Compound	Space group	Functional	Remark	E_f [eV/atom]
Sc3SbTe2	C2/c	vdW-DF2	doubtful: it includes the strain energy of another functional's geometry	-1.0